Computed values

Within r2SCAN+rVV10, CuC₃N₃H₄Br (P1̄, No. 2) is found to have an electron effective mass at 11° from [101] of 1.6 m₀, an electron effective mass at 18° from [11̄1̄] of 5.5 m₀ and an electron effective mass at 16° from [111̄] of 12 m₀.
SrAg₂ZnF₆ (P2₁/c, No. 14) was studied in r2SCAN, where its me*[010] equals 0.48 m₀, its electron m* at 16° relative to the a axis equals 0.49 m₀ and its conduction-band effective mass at 16° from the normal to the (001) plane equals 0.52 m₀.
Within r2SCAN, TlPdF₆ (P1̄, No. 2) is found to have a conduction-band effective mass at 8° from the normal to the (001) plane of 1.4 m₀, an electron m* at 6° relative to the a axis of 2.4 m₀ and an effective electron mass at 20° to the b* axis of 3.0 m₀.
Within r2SCAN, KNaPa₂O₆ (R3, No. 146) is found to have an in-plane (ab) electron effective mass of 12 m₀ and an electron effective mass me* along the c direction of 9.5 m₀.